## NOP (space group Cc, monoclinic)
evGW0@r²SCAN results
calculated band-gap energy: 7.97 eV

## Ge3Pb2Si (space group P3m1, trigonal)
LDA results
calculated band-gap energy: 0.00 eV

## AlTa3Zr2 (space group Cmmm, orthorhombic)
HSE06 results
calculated band-gap energy: 0.00 eV

## Mg2N2Zn (space group I4/mmm, tetragonal), at p = 4 GPa
r2SCAN results
calculated band-gap energy: 0.61 eV

## HfAg (space group Pmma)
LDA results
calculated band-gap energy: 0.00 eV

## BeHgMnTe3 (space group Imm2)
r2SCAN results
remark: not the ground state
calculated band-gap energy: 0.71 eV

## Ni2Ga2Ge (space group C2/m)
HSE06 results
calculated band-gap energy: 0.00 eV

## GeHfO7SiSn (space group P1, triclinic), -3.6% strain applied along the [001] axis
AK13 results
calculated band-gap energy: 3.97 eV